When monoclinic SrHfSi2O7 (#5) is calculated with r²SCAN, the static dielectric constant ε_0 is 11.
When spinel MgRh2O4 is calculated with r²SCAN, the static dielectric constant ε_0 is 10.
When Na2Co(HPO3)2 (P212121) is calculated with r2SCAN+U and HSE06, the static dielectric constant ε_0 is 7.
We ran r2SCAN and r2SCAN+rVV10 on orthorhombic ZrS3 (#63) and found that its static dielectric constant ε_0 is 10.
When Cs2PO3F (Pnma) is calculated with r²SCAN, the static dielectric constant ε_0 is 7.
We ran r²SCAN on monoclinic BiCrO4F (#12) and found that its static dielectric constant ε_0 is 22.
We ran r²SCAN on tetragonal AgSiBO4 (#82) and found that its static dielectric constant ε_0 is 7.
When orthorhombic CsAuSe (#63) is calculated with r2SCAN and r2SCAN+rVV10, the static dielectric constant ε_0 is 7.
When hexagonal Mn3CrO8 (#186) is calculated with r2SCAN+U and HSE06, the static dielectric constant ε_0 is 20.
When orthorhombic GdNi(SO4)(OH)3 (#62) is calculated with r2SCAN+U and HSE06, the static dielectric constant ε_0 is 8.
When monoclinic Cu2NiF9 (#5) is calculated with r2SCAN+U and PBEsol+U, the static dielectric constant ε_0 is 10.
We ran r²SCAN on Ba3W2O9 (R-3c) and found that its static dielectric constant ε_0 is 18.
We ran r²SCAN on cuspidine (Ca4Si2O7F2) and found that its static dielectric constant ε_0 is 8.
When rhombohedral ZnCr2SnO6 (#146) is calculated with r2SCAN+U and HSE06, the static dielectric constant ε_0 is 12.
When orthorhombic K2MnTe2 (#72) is calculated with r2SCAN+rVV10 and HSE06, the static dielectric constant ε_0 is 7.
We ran r2SCAN and r2SCAN+rVV10 on trigonal Mg5TeSe4 (#156) and found that its static dielectric constant ε_0 is 7.
When monoclinic BiN2F3 (#11) is calculated with r2SCAN and r2SCAN+rVV10, the static dielectric constant ε_0 is 9.
Measurements on TeO2 (P41212) find a static permittivity of 23.4 (single crystal, 298 K). We ran r²SCAN on TeO2 (Ima2) and found that its static dielectric constant ε_0 is 16.
When CaAl12O19 (P63/mmc) is measured, the static permittivity is 14.6 (298 K, at 1 MHz). We ran r²SCAN on CaAl12O19 (P63mc) and found that its static dielectric constant ε_0 is 15.
We ran r2SCAN and HSE06 on triclinic Ca2AgCuF8 (#2) and found that its static dielectric constant ε_0 is 7.
When C6H12MnO14P2 (P-1) is calculated with r2SCAN+U+rVV10 and HSE06, the static dielectric constant ε_0 is 5.
We ran r²SCAN on cubic Mg6SiO8 (#225) and found that its static dielectric constant ε_0 is 8.
When Ca12Bi4PN3 (Im-3m) is calculated with r2SCAN and r2SCAN+rVV10, the static dielectric constant ε_0 is 29.
We ran r2SCAN and r2SCAN+rVV10 on ZnGa2Te2Se2 (P1) and found that its static dielectric constant ε_0 is 11.